DFT results

compound & space group & system & method & remark & result \\
\hline
HfZrO4 & Pc & Ta on Hf's site next to a vacancy of O, polar orthorhombic phase, Hf and Zr in alternate (001) planes, charge -3, on the O site with 2 Zr at 2.04 to 2.16 Å and 1 Hf at 2.13 Å & r2SCAN & such values missed their lab check, which had only other elements & initial-state Zr 3d core-level shift ΔE$_{B}$ with respect to the perfect crystal for the atom at 2.3 Å from the defect centre -1.65 eV; initial-state Zr 3d core-level shift ΔE$_{B}$ with respect to the perfect crystal for the atom at 2.5 Å from the defect centre -1.34 eV; initial-state Hf 4f core-level shift ΔE$_{B}$ with respect to the perfect crystal for the atom at 3.0 Å from the defect centre -0.60 eV \\
surface step CHCHCHCHCCH$_{2}$C* + O* → CHCCHCHCCH$_{2}$C* + OH* on the (100) face of iridium & - & - & rev-vdW-DF2 & not checked against measurements & reaction energy E$_{rxn}$, non-interacting separate adsorbates -0.70 eV \\